{"formula": "c-diindium trioxide", "case": "oxygen–indium divacancy, charge 0, spin 1/2, on the In site with 6 O at a mean 2.19 Å, about C1 symmetry, nucleus: O with 4 In at 2.18 to 2.24 Å, 2.66 Å from the atom with the most spin", "xc": "DD-PBE0 on HSE06 geometries", "remark": "this charge is never the stable one", "isotropic ¹⁷O hyperfine coupling a [MHz]": -11.7, "axial ¹⁷O hyperfine coupling b (A∥ = a + 2b) [MHz]": -11.2, "quadrupole coupling eQVzz/h of ¹⁷O [MHz]": -0.96, "net spin on the atom (in its Voronoi cell) [electrons]": 0.060}